A (11-20)-oriented surface of ordered Cs1.5Rb0.5NaAs (P3m1) (10.8 Å thin film) was studied in MS-B86bl, where its ionization energy equals 2.18 eV.
A (10-10)-oriented surface of wurtzite CdTe (P6_3mc) (4.0 Å thin film) was studied in DFT (LDA), where its E_vac − E_CBM equals 3.81 eV. Experiment gives CdTe (zinc blende, F-43m) an electron affinity of 4.28 eV (300 K).
A neutral Nb-on-Hf antisite in Hf2NbAl (Cmcm) (32-atom cell, from the pure elements) was studied in DFT (PBEsol), where its formation energy E_f equals 0.10 eV.
A (001)-oriented surface of NaCl-type ScAs (10.8 Å thin film) was studied in SevenNet-l3i5 (machine-learned potential), where its surface energy γ equals 0.60 J/m2.
Within MACE-MPA-0 (machine-learned potential), Hf3Zr5O4 (Imm2) is found to have a highest zone-center phonon frequency of the computed cell of 453.1 cm⁻¹ and an alloy formation enthalpy from the P42/mnm parent compounds Zr2O and Hf2O of -1.978 meV atom⁻¹.
Within mBJ, P substituting for O in HfGeO4 (C2/c) (1 in 16) (remark: doubtful) is found to have a calculated maximum bandgap in the neighbourhood of the Fermi energy of 2.324 eV.
The (101) surface of SrRu2Ge2 (I4/mmm) (4.0 Å film) was studied in PBEsol+DMFT, where its calculated band gap E_g equals 0.00 eV.
A (100)-oriented surface of Sn1 Zr2 (Pnma) (5.9 Å thin film) was studied in r2SCAN+SOC, where its surface energy γ equals 1.55 J/m2.
A (11-20)-oriented surface of Hf1 La1 O6 Sb1 (P312) (10.8 Å thin film) was studied in TM, where its ionization energy equals 6.76 eV.
A (001)-oriented surface of Si1 Ti1 Zr1 (I4/mmm) (22.0 Å thin film) was studied in HSE12s, where its D(E) averaged from about 0.2 eV below to about 0.2 eV above E_F equals 0.810 states/eV per atom.
Within OFR2, a neutral germanium interstitial in C9 Ge5 Si2 (Pm) (32-atom host supercell, chemical potentials taken from the elemental phases) (remark: doubtful: it includes the strain energy of another functional's geometry) is found to have a formation energy E_f of 3.18 eV.
A film, in (100) orientation, of ordered In0.5Ga0.5N (~8 Å slab cut parallel to {11-20} of the hexagonal parent structure, with Y occupying the outermost In sites) was studied in DFT (r2SCAN), where its E_vac − E_CBM equals 2.59 eV.
A neutral vacant gallium site (site 1 of 2) in Au2 Ca1 Ga4 Y1 (Amm2) (32-atom host supercell, chemical potentials taken from the elemental phases) was studied in PET-OMat-S (machine-learned potential), where its formation energy E_f equals 1.14 eV.
Within DFT (PBEsol), a substitutional tin impurity at the aluminum site in Al2 Au5 (P-1) (1 out of 8) is found to have a substitution energy of 0.68 eV.
A neutral Au vacancy (site 1 of 5) in Mg2Au9 (P-1) (33-atom cell) was studied in DFT (r2SCAN), where its D(E) averaged from about 0.4 eV below to about 0.4 eV above E_F equals 0.261 states/eV per atom.
Cu4 Li1 Zn4 (I4/mmm) was studied in SevenNet-0 (machine-learned potential), where its B_0 equals 80 GPa.